Computed values

indium gallium zinc oxide (InGaZnO4) (P2/m), Sb incorporated on the Ga sublattice, with its cations ordered, net spin 1 μB at charge +1 and 0 μB at charge 0 | HISS (remark: one charge is never the lowest (negative U); this method missed its lab check) | (+1/0) charge transition level above the VBM: 3.12 eV | (+1/0) charge transition level below the CBM: 0.92 eV
amorphous HfO2 surface bearing 6.7 OH groups per nm², reaction [I]* + Hf(NMe2)4 → NMe2* + [I]Hf(NMe2)3 (Hf(NMe2)4 = tetrakis(dimethylamido)hafnium) at a full inhibitor layer of iodoethane (bound by EtI → C2H5* + I*; 1.7 per nm²), less one molecule per cell,, 1.19 nm² cell | HSE06-D3(BJ)//r²SCAN+rVV10 (remark: not checked against measurements; in the adsorbed product the ligand only bridges to the surface; one patch of a glass that a learned potential made; other bonds change too) | ΔE_r for forming the adsorbed products from the non-interacting reactants: -1.97 eV
α-cristobalite SiO2(101) with single silanols (one OH per surface Si) at 4.9 per nm², reaction O-Si(SiCl3)Cl2* + H2O + H2O → O-Si(SiCl3)Cl(OH)* + HCl + H2O (co-reactant's ligand exchange; following O-H* + Si2Cl6 → O-Si(SiCl3)Cl2* + HCl; the grafted Si is bonded to one O of the surface; SiCl3 = trichlorosilyl), 1.63 nm² cell | transition-state theory on HSE06-D3(BJ)//r²SCAN+rVV10 (remark: r2SCAN+rVV10 missed its lab check on barriers; the products lie above the transition state) | base-10 logarithm of the rate constant (s⁻¹) at 100 °C, with the adsorbed state as the initial state: 2.6 | base-10 logarithm of the rate constant (s⁻¹) at 200 °C, with the adsorbed state as the initial state: 4.3 | base-10 logarithm of the rate constant (s⁻¹) at 300 °C, with the adsorbed state as the initial state: 5.4 | base-10 logarithm of the rate constant (s⁻¹) at 400 °C, with the adsorbed state as the initial state: 6.2
clean (0001) surface of ruthenium, reaction Hf(NMe2)4 → C8H23HfN4* + H* (by C-H scission; Hf(NMe2)4 = tetrakis(dimethylamido)hafnium) at a full inhibitor layer of pivalic acid (bound by tBuCOOH → C5H9O2* + ½ H2; 3.8 per nm²), less one molecule per cell,, 1.57 nm² cell, gas at 10 Pa | transition-state theory on rev-vdW-DF2//r²SCAN+rVV10 (remark: not checked against measurements; the inhibitors move aside, over an unknown barrier; with estimated vibrations) | Arrhenius activation energy of the surface reaction starting from the adsorbed state at 250 °C: 0.61 eV | log10 of the surface reaction rate constant relative to the adsorbed state, k in s⁻¹, T = 250 °C: 2.7 | log10 of the rate constant of the reverse reaction in s⁻¹ at 250 °C: 10.1 | log10 of the reaction probability per surface collision at 250 °C: -9.4
beta-trisilicon tetranitride (P63/m), diffusion of N-site As via N vacancies, path: the lowest for long-range travel along one line, charge +1 | DFT (PBEsol) (remark: not checked against measurements) | migration energy: 4.51 eV | ΔV_m (> 0 if the migration barrier rises under compression): 2.2 Å³ | rate of change of the diffusion barrier with equibiaxial tensile strain in the (001) plane: -32 meV/% | smallest signed change in migration barrier per unit tensile strain over all orientations, uniaxial stress along [100]: -140 meV/% | max. dE_m/dε over orientations (uniaxial stress ∥ [100], tensile ε > 0): 77 meV/%
decomposition of surface-bound Mo(cyclo-CCHCHCHCHCH)(CO)3 to adsorbed Mo(CO)3 and adsorbed cyclo-CCHCHCHCHCH on molybdenum (110) | r²SCAN+rVV10//rev-vdW-DF2 (remark: this method puts whole depositions too far uphill) | reaction energy at infinite separation of the adsorbed species: -0.56 eV
LaRuGe (P4/nmm), r2SCAN structure | DFT (PBEsol) | Sharvin conductance per unit area through the (001) plane: 0.503 ×10¹⁵ S/m² | Sharvin conductance per unit area through the (100) plane: 0.424 ×10¹⁵ S/m² | Sharvin conductance per unit area through the (110) plane: 0.432 ×10¹⁵ S/m² | Sharvin conductance per unit area through the (101) plane: 0.477 ×10¹⁵ S/m² | Sharvin conductance per unit area through the (111) plane: 0.455 ×10¹⁵ S/m²